Relaxed structures from a DFT study of Ti(CH3)Cl3 adsorbed on Al-terminated γ-TiAl(110) precovered with 8.8 CH3 per nm²

They can include metastable forms and reference structures, such as a clean host or a free molecule. Learned potentials proposed many of the starting structures, and made any amorphous part.

A slab (Al48C13Cl3H39Ti37), relaxed in rev-vdW-DF2 with the first 48 atoms held:
140
Lattice="12.1905 0 0 -4.0635 11.2331 0 0 0 30" pbc="T T F"
Al 0 1.404 6
Al 4.064 1.404 6
Al 8.127 1.404 6
Al 0 4.212 6
Al 4.064 4.212 6
Al 8.127 4.212 6
Al 0 7.021 6
Al 4.064 7.021 6
Al 8.127 7.021 6
Al 0 9.829 6
Al 4.064 9.829 6
Al 8.127 9.829 6
Ti 2.032 0 7.404
Ti 6.095 0 7.404
Ti 10.159 0 7.404
Ti 2.032 2.808 7.404
Ti 6.095 2.808 7.404
Ti 10.159 2.808 7.404
Ti -2.032 5.617 7.404
Ti 2.032 5.617 7.404
Ti 6.095 5.617 7.404
Ti -2.032 8.425 7.404
Ti 2.032 8.425 7.404
Ti 6.095 8.425 7.404
Al 0 1.404 8.808
Al 4.064 1.404 8.808
Al 8.127 1.404 8.808
Al 0 4.212 8.808
Al 4.064 4.212 8.808
Al 8.127 4.212 8.808
Al 0 7.021 8.808
Al 4.064 7.021 8.808
Al 8.127 7.021 8.808
Al 0 9.829 8.808
Al 4.064 9.829 8.808
Al 8.127 9.829 8.808
Ti 2.032 0 10.212
Ti 6.095 0 10.212
Ti 10.159 0 10.212
Ti 2.032 2.808 10.212
Ti 6.095 2.808 10.212
Ti 10.159 2.808 10.212
Ti -2.032 5.617 10.212
Ti 2.032 5.617 10.212
Ti 6.095 5.617 10.212
Ti -2.032 8.425 10.212
Ti 2.032 8.425 10.212
Ti 6.095 8.425 10.212
Al 8.118 7.05 11.534
Al 4.078 1.416 11.608
Al 8.102 1.397 11.611
Al 4.084 4.199 11.595
Al 8.126 4.216 11.563
Al 0 9.816 11.621
Al 8.133 9.854 11.648
Al 0.004 1.412 11.689
Al 0.006 4.214 11.681
Al -0.005 6.992 11.691
Al 4.063 7.037 11.658
Al 4.03 9.829 11.658
Ti 10.108 2.856 12.908
Ti 6.049 0.009 13.045
Ti 10.097 0.025 13.016
Ti 2.068 2.767 13.013
Ti 2.131 5.56 13.03
Ti 6.11 5.587 12.993
Ti 10.072 5.673 13.035
Ti 1.987 8.473 13.031
Ti 6.062 8.452 12.978
Ti -1.94 11.227 13.035
Ti 6.148 2.827 13.109
Ti -2.028 8.433 13.091
Al 8.011 7.06 14.103
Al 4.107 4.194 14.344
Al 8.167 4.247 14.325
Al 4.16 1.426 14.422
Al 8.165 1.451 14.46
Al 8.03 9.903 14.484
H -1.109 3.336 14.596
H -1.111 5.065 14.648
Al 0.34 6.925 14.59
C 10.338 4.195 14.729
H 2.852 9.045 14.739
Al -0.08 9.814 14.7
H 1.312 2.203 14.785
H 5.397 7.865 14.819
C 2.067 9.886 14.848
H 2.671 10.869 14.838
H 1.5 0.343 14.859
C 2.085 1.347 14.859
H 5.561 6.022 14.87
C 6.15 7 14.878
Al 3.089 6.81 15.039
Al 10.988 1.177 15.055
C -2.547 7.219 15.213
Al 5.289 10.119 15.154
Al 1.531 4.438 15.263
H -1.939 8.157 15.255
H -1.959 6.401 15.617
Ti 6.252 2.924 15.822
H 10.118 4.16 15.807
H 2.318 1.399 15.936
H 6.443 7.028 15.945
H 1.863 9.829 15.931
H 8.908 7.399 16.028
C 8.149 9.647 16.511
C 7.836 1.529 16.64
C 0.017 6.625 16.592
Cl 4.628 4.433 16.721
Cl 7.826 4.625 16.675
C -0.568 9.833 16.671
Cl 4.805 1.292 16.768
H -0.457 5.66 16.832
H -2.989 9.607 16.808
H 7.579 0.489 16.865
H 8.9 1.697 16.858
C 11.334 1.682 16.941
H 7.668 8.722 16.869
H -1.1 10.755 16.943
C 3.324 7.231 16.961
H -0.621 7.396 17.032
H -1.234 9.01 16.951
H 0.96 6.655 17.149
C 5.037 9.844 17.104
H 7.697 10.46 17.09
H 0.203 1.587 17.211
H 11.015 2.705 17.187
C 1.495 3.91 17.178
H 4.369 7.34 17.268
H 2.776 8.138 17.251
H 0.311 9.761 17.333
H 2.019 2.959 17.357
H 3.989 9.779 17.424
H 7.346 2.109 17.457
H 2.917 6.398 17.548
H 5.549 8.941 17.46
H 10.78 1.004 17.607
H 0.486 3.832 17.597
H 5.485 10.697 17.633
H 2.026 4.674 17.761

A slab (Al48C13Cl3H39Ti37), relaxed in rev-vdW-DF2 with the first 48 atoms held:
140
Lattice="12.1905 0 0 -4.0635 11.2331 0 0 0 30" pbc="T T F"
Al 0 1.404 6
Al 4.064 1.404 6
Al 8.127 1.404 6
Al 0 4.212 6
Al 4.064 4.212 6
Al 8.127 4.212 6
Al 0 7.021 6
Al 4.064 7.021 6
Al 8.127 7.021 6
Al 0 9.829 6
Al 4.064 9.829 6
Al 8.127 9.829 6
Ti 2.032 0 7.404
Ti 6.095 0 7.404
Ti 10.159 0 7.404
Ti 2.032 2.808 7.404
Ti 6.095 2.808 7.404
Ti 10.159 2.808 7.404
Ti -2.032 5.617 7.404
Ti 2.032 5.617 7.404
Ti 6.095 5.617 7.404
Ti -2.032 8.425 7.404
Ti 2.032 8.425 7.404
Ti 6.095 8.425 7.404
Al 0 1.404 8.808
Al 4.064 1.404 8.808
Al 8.127 1.404 8.808
Al 0 4.212 8.808
Al 4.064 4.212 8.808
Al 8.127 4.212 8.808
Al 0 7.021 8.808
Al 4.064 7.021 8.808
Al 8.127 7.021 8.808
Al 0 9.829 8.808
Al 4.064 9.829 8.808
Al 8.127 9.829 8.808
Ti 2.032 0 10.212
Ti 6.095 0 10.212
Ti 10.159 0 10.212
Ti 2.032 2.808 10.212
Ti 6.095 2.808 10.212
Ti 10.159 2.808 10.212
Ti -2.032 5.617 10.212
Ti 2.032 5.617 10.212
Ti 6.095 5.617 10.212
Ti -2.032 8.425 10.212
Ti 2.032 8.425 10.212
Ti 6.095 8.425 10.212
Al -0.017 1.399 11.622
Al 8.133 1.408 11.589
Al -0.001 4.214 11.586
Al 4.077 4.184 11.562
Al 8.143 4.239 11.608
Al 4.05 6.94 11.649
Al 8.13 7.047 11.614
Al 0.007 7.062 11.64
Al 4.071 9.787 11.603
Al 8.121 9.831 11.581
Al 4.053 1.419 11.716
Al 0.008 9.863 11.697
Ti 10.127 2.809 12.947
Ti -2.037 5.739 12.943
Ti 6.048 11.2 12.93
Ti 6.2 0.011 13.003
Ti 6.212 2.819 13.015
Ti 6.156 5.569 13.028
Ti 6.064 8.321 12.967
Ti 2.084 8.376 12.998
Ti 1.941 0.033 13.054
Ti 1.95 5.536 13.102
Ti -2.064 8.521 13.061
Ti 1.877 2.79 13.168
Al 4.1 4.135 14.104
Al -0.278 4.222 14.236
Al 7.908 9.842 14.258
Al 4.192 1.364 14.543
Al 8.338 1.417 14.611
Al 3.972 6.921 14.583
Al 8.172 7.048 14.579
Al 0.004 7.077 14.578
Al 4.131 9.775 14.553
Al 11.639 1.373 14.715
H 6.664 3.287 14.946
C 5.97 4.194 14.945
Al 9.122 4.264 14.958
H 6.604 5.16 14.956
H -1.607 9.008 14.989
C -2.318 9.909 14.969
H -1.681 10.869 14.983
Al 1.144 9.798 15.063
C 1.388 4.066 15.378
H 1.972 3.124 15.477
H 2.022 4.934 15.627
H 5.623 4.184 15.994
H -2.662 9.9 16.022
H 0.661 4.003 16.223
C 4.008 1.742 16.532
C 4.689 9.618 16.486
C 7.834 1.412 16.564
C 4.032 6.475 16.557
C -0.168 6.754 16.563
C 8.027 7.472 16.554
H 5.327 8.734 16.613
C -0.17 1.339 16.684
H 7.547 8.448 16.739
H 5.291 10.503 16.737
H 7.215 0.532 16.784
H 3.623 2.748 16.762
H 3.724 5.439 16.779
H -0.673 5.801 16.784
H 0.908 1.3 16.911
H 7.261 2.304 16.851
C 8.975 4.366 16.932
H 3.331 1.023 17.02
H 4.994 1.651 17.013
H 5.048 6.602 16.963
H 0.825 6.728 17.04
H 9.027 7.493 17.02
C 0.838 9.828 17.019
H 11.551 0.448 17.137
H 7.425 6.723 17.091
H 3.361 7.138 17.126
H -0.753 7.542 17.063
H 8.724 1.365 17.211
H -0.589 2.218 17.204
H 3.856 9.548 17.202
H 7.946 4.379 17.32
H 9.475 5.277 17.287
H -0.224 9.836 17.309
H 9.485 3.497 17.375
H 1.299 8.935 17.467
H 1.312 10.716 17.461
H 2.105 4.288 18.157
C 2.32 3.976 19.192
H 2.05 2.917 19.332
H 3.386 4.133 19.42
Cl -0.885 4.718 19.838
Cl 1.821 7.202 20.004
Ti 1.184 5.146 20.424
Cl 1.664 4.487 22.454

A slab (Al48C13Cl3H39Ti37), relaxed in rev-vdW-DF2 with the first 48 atoms held:
140
Lattice="12.1905 0 0 -4.0635 11.2331 0 0 0 30" pbc="T T F"
Al 0 1.404 6
Al 4.064 1.404 6
Al 8.127 1.404 6
Al 0 4.212 6
Al 4.064 4.212 6
Al 8.127 4.212 6
Al 0 7.021 6
Al 4.064 7.021 6
Al 8.127 7.021 6
Al 0 9.829 6
Al 4.064 9.829 6
Al 8.127 9.829 6
Ti 2.032 0 7.404
Ti 6.095 0 7.404
Ti 10.159 0 7.404
Ti 2.032 2.808 7.404
Ti 6.095 2.808 7.404
Ti 10.159 2.808 7.404
Ti -2.032 5.617 7.404
Ti 2.032 5.617 7.404
Ti 6.095 5.617 7.404
Ti -2.032 8.425 7.404
Ti 2.032 8.425 7.404
Ti 6.095 8.425 7.404
Al 0 1.404 8.808
Al 4.064 1.404 8.808
Al 8.127 1.404 8.808
Al 0 4.212 8.808
Al 4.064 4.212 8.808
Al 8.127 4.212 8.808
Al 0 7.021 8.808
Al 4.064 7.021 8.808
Al 8.127 7.021 8.808
Al 0 9.829 8.808
Al 4.064 9.829 8.808
Al 8.127 9.829 8.808
Ti 2.032 0 10.212
Ti 6.095 0 10.212
Ti 10.159 0 10.212
Ti 2.032 2.808 10.212
Ti 6.095 2.808 10.212
Ti 10.159 2.808 10.212
Ti -2.032 5.617 10.212
Ti 2.032 5.617 10.212
Ti 6.095 5.617 10.212
Ti -2.032 8.425 10.212
Ti 2.032 8.425 10.212
Ti 6.095 8.425 10.212
Al 0.006 1.375 11.575
Al 4.069 1.403 11.606
Al 8.138 1.433 11.596
Al 4.067 4.214 11.591
Al -0.001 6.985 11.636
Al 4.065 7.029 11.578
Al 8.142 7.046 11.588
Al 0.001 9.823 11.622
Al 4.062 9.839 11.61
Al -0.016 4.15 11.665
Al 8.131 4.269 11.667
Al 8.107 9.826 11.718
Ti 6.086 0.031 12.934
Ti 2.04 5.503 12.935
Ti 2.017 8.415 12.931
Ti 2.111 2.722 13.03
Ti 6.067 2.926 12.951
Ti -1.943 8.414 13.047
Ti -1.967 11.195 13.016
Ti 10.08 2.804 13.141
Ti -1.985 5.613 13.06
Ti 6.001 5.718 13.121
Ti 10.005 0.018 13.181
Ti 5.938 8.453 13.184
Al 0.026 1.353 14.122
Al 8.149 7.073 14.147
Al 7.866 1.454 14.243
Al 3.788 7.009 14.235
Al 0.112 4.155 14.573
Al 4.064 4.202 14.61
Al 7.919 4.284 14.6
Al 0.375 9.834 14.637
Al 8.061 9.835 14.565
Al 3.581 9.849 14.689
H 2.561 0.378 14.966
C 1.913 1.314 14.955
Al 5.137 1.445 15.005
H 2.595 2.242 14.957
H -1.518 6.072 14.995
C -2.163 7.025 14.991
Al 1.013 6.987 14.952
H -1.482 7.936 15.007
C 9.498 1.414 15.441
C 5.464 7.154 15.361
H 6.042 8.103 15.473
H 10.1 0.492 15.588
H 10.126 2.31 15.604
H 6.104 6.294 15.632
H 1.555 1.332 16.001
H -2.524 7.016 16.038
H 4.731 7.21 16.201
H 8.787 1.416 16.3
C 0.005 3.752 16.561
C 8.134 4.329 16.603
C 3.913 4.498 16.601
C -0.234 9.852 16.568
C 8.158 9.887 16.587
C 3.873 9.839 16.677
H -0.399 2.75 16.785
H 3.399 5.444 16.833
H -0.844 8.974 16.818
H -0.823 10.744 16.822
H 9.191 4.394 16.905
C 0.894 6.878 16.928
H 4.941 9.817 16.948
C 5.111 1.528 16.986
H 1.013 3.803 17.001
H 7.61 5.194 17.043
H 7.419 9.195 17.027
H -3.038 9.608 16.966
H 7.924 10.894 16.976
H 7.706 3.429 17.076
H 3.34 3.698 17.095
H -0.629 4.475 17.096
H 4.907 4.536 17.075
H 3.433 10.736 17.144
H 3.393 8.968 17.153
H 0.645 9.838 17.231
H 5.654 2.427 17.312
H 1.387 5.963 17.282
H -0.129 6.88 17.33
H 5.625 0.643 17.391
H 4.109 1.563 17.438
H 1.42 7.742 17.363
Cl -2.516 7.046 18.864
Cl 5.994 7.133 18.909
H 7.929 9.991 19.515
Ti 7.855 7.448 20.044
C 7.909 9.443 20.471
H -3.372 9.66 21.053
H 7.013 9.715 21.05
Cl 7.855 6.43 21.983

A slab (Al48C13Cl3H39Ti37), relaxed in rev-vdW-DF2 with the first 48 atoms held:
140
Lattice="12.1905 0 0 -4.0635 11.2331 0 0 0 30" pbc="T T F"
Al 0 1.404 6
Al 4.064 1.404 6
Al 8.127 1.404 6
Al 0 4.212 6
Al 4.064 4.212 6
Al 8.127 4.212 6
Al 0 7.021 6
Al 4.064 7.021 6
Al 8.127 7.021 6
Al 0 9.829 6
Al 4.064 9.829 6
Al 8.127 9.829 6
Ti 2.032 0 7.404
Ti 6.095 0 7.404
Ti 10.159 0 7.404
Ti 2.032 2.808 7.404
Ti 6.095 2.808 7.404
Ti 10.159 2.808 7.404
Ti -2.032 5.617 7.404
Ti 2.032 5.617 7.404
Ti 6.095 5.617 7.404
Ti -2.032 8.425 7.404
Ti 2.032 8.425 7.404
Ti 6.095 8.425 7.404
Al 0 1.404 8.808
Al 4.064 1.404 8.808
Al 8.127 1.404 8.808
Al 0 4.212 8.808
Al 4.064 4.212 8.808
Al 8.127 4.212 8.808
Al 0 7.021 8.808
Al 4.064 7.021 8.808
Al 8.127 7.021 8.808
Al 0 9.829 8.808
Al 4.064 9.829 8.808
Al 8.127 9.829 8.808
Ti 2.032 0 10.212
Ti 6.095 0 10.212
Ti 10.159 0 10.212
Ti 2.032 2.808 10.212
Ti 6.095 2.808 10.212
Ti 10.159 2.808 10.212
Ti -2.032 5.617 10.212
Ti 2.032 5.617 10.212
Ti 6.095 5.617 10.212
Ti -2.032 8.425 10.212
Ti 2.032 8.425 10.212
Ti 6.095 8.425 10.212
Al -0.006 1.376 11.594
Al 0.027 4.217 11.595
Al 4.051 4.18 11.569
Al 4.057 6.991 11.595
Al 4.09 9.835 11.596
Al 8.116 9.799 11.567
Al 4.055 1.365 11.658
Al 8.138 1.466 11.65
Al 8.132 4.227 11.687
Al 8.119 6.981 11.655
Al 0.011 7.083 11.65
Al 0.005 9.844 11.686
Ti 10.157 0.01 12.93
Ti 2.026 5.624 12.934
Ti 6.193 0.041 13.001
Ti 1.982 2.704 12.969
Ti 6.029 2.821 13.022
Ti 10.266 2.859 12.998
Ti 5.995 5.558 13.036
Ti -1.931 5.658 13
Ti 6.047 8.32 12.961
Ti -2.098 8.44 13.017
Ti 2.14 8.472 12.996
Ti -2.131 11.179 13.037
Al 3.858 4.158 14.238
Al 7.923 9.777 14.234
Al 8.14 6.963 14.528
Al 4.074 1.347 14.55
Al -0.209 1.357 14.632
Al 8.379 1.487 14.558
Al 0.134 4.204 14.577
Al 3.849 6.971 14.634
Al 0.252 7.104 14.558
Al 4.196 9.818 14.556
C 5.831 4.186 14.938
C -2.296 9.8 14.934
H 6.522 3.283 14.954
H 6.484 5.134 14.954
H -1.607 8.896 14.95
H -1.643 10.748 14.954
Al 9.416 4.232 15.146
Al 1.312 9.837 15.153
H 5.478 4.185 15.989
H -2.648 9.797 15.986
C 7.807 1.51 16.494
C 3.875 1.673 16.539
C 0.643 4.119 16.526
C -0.341 7.142 16.487
C 7.93 7.317 16.508
C 4.735 9.726 16.497
C -0.163 0.952 16.603
C 3.931 6.559 16.604
H 5.332 8.815 16.641
H 7.154 0.65 16.683
H 3.335 2.613 16.736
H 1.236 3.209 16.692
H -1.008 6.291 16.672
H 7.419 8.278 16.69
H 5.374 10.593 16.719
H 7.261 2.415 16.787
H 1.278 4.983 16.766
H 3.504 5.565 16.826
H -0.878 8.055 16.775
H 7.557 11.182 16.817
H 3.303 0.871 17.032
H 0.852 0.998 17.026
H 4.859 1.733 17.029
H 7.327 6.54 17.004
H 4.958 6.583 17.002
H 8.909 7.352 17.008
C 9.15 4.33 17.105
C 1.094 9.916 17.115
H 8.686 1.418 17.151
H 11.402 1.677 17.151
H -0.202 4.107 17.23
H 0.529 7.039 17.153
H 3.337 7.294 17.172
H 3.906 9.712 17.22
H 8.092 4.362 17.404
H 0.045 9.941 17.439
H 9.635 5.226 17.518
H 1.587 10.808 17.526
H 9.602 3.444 17.577
H 1.559 9.025 17.565
H 6.235 9.644 18.837
Cl -2.404 9.717 18.887
C 6.556 9.989 19.834
H 6.751 11.073 19.814
Cl 7.84 6.891 20.227
Ti 8.281 9.033 20.345
H 5.781 9.753 20.581
Cl -3.464 9.702 22.38

A slab (Al48C13Cl3H39Ti37), relaxed in rev-vdW-DF2 with the first 48 atoms held:
140
Lattice="12.1905 0 0 -4.0635 11.2331 0 0 0 30" pbc="T T F"
Al 0 1.404 6
Al 4.064 1.404 6
Al 8.127 1.404 6
Al 0 4.212 6
Al 4.064 4.212 6
Al 8.127 4.212 6
Al 0 7.021 6
Al 4.064 7.021 6
Al 8.127 7.021 6
Al 0 9.829 6
Al 4.064 9.829 6
Al 8.127 9.829 6
Ti 2.032 0 7.404
Ti 6.095 0 7.404
Ti 10.159 0 7.404
Ti 2.032 2.808 7.404
Ti 6.095 2.808 7.404
Ti 10.159 2.808 7.404
Ti -2.032 5.617 7.404
Ti 2.032 5.617 7.404
Ti 6.095 5.617 7.404
Ti -2.032 8.425 7.404
Ti 2.032 8.425 7.404
Ti 6.095 8.425 7.404
Al 0 1.404 8.808
Al 4.064 1.404 8.808
Al 8.127 1.404 8.808
Al 0 4.212 8.808
Al 4.064 4.212 8.808
Al 8.127 4.212 8.808
Al 0 7.021 8.808
Al 4.064 7.021 8.808
Al 8.127 7.021 8.808
Al 0 9.829 8.808
Al 4.064 9.829 8.808
Al 8.127 9.829 8.808
Ti 2.032 0 10.212
Ti 6.095 0 10.212
Ti 10.159 0 10.212
Ti 2.032 2.808 10.212
Ti 6.095 2.808 10.212
Ti 10.159 2.808 10.212
Ti -2.032 5.617 10.212
Ti 2.032 5.617 10.212
Ti 6.095 5.617 10.212
Ti -2.032 8.425 10.212
Ti 2.032 8.425 10.212
Ti 6.095 8.425 10.212
Al 4.077 1.439 11.586
Al 8.097 1.37 11.635
Al 4.093 4.243 11.615
Al 8.117 4.184 11.58
Al -0.021 6.967 11.636
Al 8.133 7.037 11.576
Al -0.007 9.819 11.575
Al 8.147 9.883 11.64
Al 0.004 1.412 11.681
Al -0.008 4.2 11.675
Al 4.075 7.049 11.723
Al 4.051 9.795 11.717
Ti 2.158 0.012 12.979
Ti 10.124 0.014 13.045
Ti 2.074 2.798 12.977
Ti 10.108 2.819 12.962
Ti 2.049 5.59 13.038
Ti 6.223 5.624 13.033
Ti 10.04 5.616 12.966
Ti -2.03 8.429 12.971
Ti 1.869 8.445 13.022
Ti 6.258 8.403 13.037
Ti 1.918 11.225 13.018
Ti 6.112 2.814 13.118
Al 4.085 4.254 14.349
Al 4.103 1.418 14.402
Al 8.125 4.215 14.406
Al 8.099 1.371 14.455
Al -0.058 6.96 14.506
Al 8.202 9.89 14.505
H -1.156 3.437 14.637
H 1.208 2.189 14.684
H -1.43 5.245 14.73
Al 8.313 7.09 14.734
H 5.29 7.834 14.701
H 2.849 9.017 14.683
Al -0.178 9.755 14.722
H 1.483 0.366 14.762
C 2.025 1.383 14.79
C 10.213 4.232 14.762
H 5.484 6.026 14.772
C 6.089 7.007 14.801
C 2.047 9.837 14.785
H 2.652 10.817 14.757
Al 10.845 1.217 15.172
Al 1.436 4.402 15.237
Al 2.693 6.816 15.173
Al 5.491 10.037 15.209
Ti 6.163 2.784 15.84
H 10.032 4.181 15.847
H 2.221 1.433 15.874
H 6.279 7.031 15.886
H 1.84 9.8 15.867
C -0.285 6.553 16.488
C 8.453 10.271 16.491
C 7.643 1.197 16.588
H 7.335 0.149 16.686
Cl 4.585 4.47 16.666
H -0.389 5.492 16.749
C 8.6 7.104 16.736
C -0.464 9.702 16.724
H -2.799 9.775 16.739
H 0.466 0.089 16.769
Cl 4.593 1.308 16.788
Cl 7.753 4.195 16.843
H -1.232 7.018 16.77
H 8.692 1.293 16.891
H 9.162 7.989 17.047
H -1.061 8.83 17.006
C 10.979 1.8 17.068
C 1.41 3.861 17.148
H 9.167 6.231 17.077
H 0.494 6.974 17.135
C 3.011 7.259 17.073
C 5.201 9.631 17.126
H 7.681 9.854 17.148
H -0.998 10.585 17.094
H 10.423 2.726 17.283
H 1.922 2.902 17.325
H 7.658 7.108 17.31
H 4.073 7.293 17.337
H 0.476 9.637 17.297
H 7.128 1.708 17.431
H -0.174 1.952 17.38
H 2.546 8.213 17.363
H 5.705 8.699 17.425
H 4.148 9.55 17.417
H 0.407 3.807 17.586
H 10.58 1.012 17.724
H 1.965 4.619 17.716
H 2.554 6.474 17.692
H 5.639 10.443 17.724

A slab (Al48C12H36Ti36), relaxed in rev-vdW-DF2 with the first 48 atoms held:
132
Lattice="12.1905 0 0 -4.0635 11.2331 0 0 0 30" pbc="T T F"
Al 0 1.404 6
Al 4.064 1.404 6
Al 8.127 1.404 6
Al 0 4.212 6
Al 4.064 4.212 6
Al 8.127 4.212 6
Al 0 7.021 6
Al 4.064 7.021 6
Al 8.127 7.021 6
Al 0 9.829 6
Al 4.064 9.829 6
Al 8.127 9.829 6
Ti 2.032 0 7.404
Ti 6.095 0 7.404
Ti 10.159 0 7.404
Ti 2.032 2.808 7.404
Ti 6.095 2.808 7.404
Ti 10.159 2.808 7.404
Ti -2.032 5.617 7.404
Ti 2.032 5.617 7.404
Ti 6.095 5.617 7.404
Ti -2.032 8.425 7.404
Ti 2.032 8.425 7.404
Ti 6.095 8.425 7.404
Al 0 1.404 8.808
Al 4.064 1.404 8.808
Al 8.127 1.404 8.808
Al 0 4.212 8.808
Al 4.064 4.212 8.808
Al 8.127 4.212 8.808
Al 0 7.021 8.808
Al 4.064 7.021 8.808
Al 8.127 7.021 8.808
Al 0 9.829 8.808
Al 4.064 9.829 8.808
Al 8.127 9.829 8.808
Ti 2.032 0 10.212
Ti 6.095 0 10.212
Ti 10.159 0 10.212
Ti 2.032 2.808 10.212
Ti 6.095 2.808 10.212
Ti 10.159 2.808 10.212
Ti -2.032 5.617 10.212
Ti 2.032 5.617 10.212
Ti 6.095 5.617 10.212
Ti -2.032 8.425 10.212
Ti 2.032 8.425 10.212
Ti 6.095 8.425 10.212
Al 0.014 1.408 11.648
Al 4.069 1.419 11.586
Al 8.121 1.38 11.605
Al -0.014 4.209 11.648
Al 4.07 4.237 11.605
Al 8.121 4.198 11.586
Al -0.019 6.997 11.641
Al 8.133 7.023 11.608
Al -0.005 9.827 11.608
Al 8.146 9.853 11.641
Al 4.061 7.044 11.724
Al 4.067 9.806 11.724
Ti 10.213 0.029 13.029
Ti 2.03 2.777 12.958
Ti 6.096 2.808 13.049
Ti 10.16 2.84 12.958
Ti 1.978 5.588 13.029
Ti 10.086 5.624 12.989
Ti -2.032 8.425 13.037
Ti -1.959 11.226 12.989
Ti 6.175 5.632 13.074
Ti 6.223 8.396 13.056
Ti 1.904 8.455 13.056
Ti 1.952 11.218 13.074
Al 8.144 1.401 14.243
Al 4.047 4.216 14.243
Al 4.128 1.468 14.305
Al 8.062 4.149 14.305
Al -0.037 7.005 14.6
Al 8.164 9.844 14.6
Al 8.274 7.003 14.732
H 5.25 7.856 14.721
H 2.878 8.995 14.72
Al -0.146 9.846 14.731
H 1.325 2.16 14.774
H 10.866 3.458 14.774
C 6.06 7.045 14.848
C 2.068 9.805 14.848
H 1.554 0.334 14.856
C 2.121 1.335 14.858
C 10.07 4.282 14.858
H -1.554 5.283 14.856
H 5.496 6.031 14.887
H 2.632 10.819 14.887
Al 2.829 6.71 15.147
Al 5.298 10.141 15.147
Al 10.807 1.242 15.202
Al 1.387 4.375 15.203
H 2.371 1.395 15.933
H 9.819 4.222 15.933
H 6.277 7.148 15.922
H 1.851 9.702 15.922
C -0.283 6.929 16.617
C 8.41 9.919 16.618
C 8.391 6.501 16.694
C -0.264 10.348 16.694
H 7.755 5.618 16.893
H -1.084 7.628 16.9
H -2.98 9.22 16.9
H 0.372 11.231 16.893
H -0.578 5.931 16.979
H 9.408 6.256 17.024
H -1.281 10.592 17.024
H -3.485 10.917 16.98
C 10.738 1.82 17.105
C 1.459 3.799 17.106
C 3.283 6.946 17.06
C 4.846 9.908 17.061
H 0.619 7.219 17.177
H 7.508 9.628 17.177
H 1.103 2.773 17.274
H 11.099 2.844 17.272
H 4.356 6.813 17.262
H 3.772 10.041 17.264
H 9.677 1.795 17.412
H 2.519 3.831 17.414
H 8.028 7.308 17.351
H 0.1 9.541 17.351
H 2.98 7.919 17.47
H 5.149 8.935 17.472
H 2.748 6.168 17.626
H 5.381 10.687 17.625
H 11.29 1.156 17.786
H 0.903 4.461 17.786
